Simulation summary

gaseous ReF2, name: rhenium difluoride / ωB97X-D3(BJ) / Re–F distance (center to ligand): 1.925 Å / F–Re–F interatomic angle: 180 deg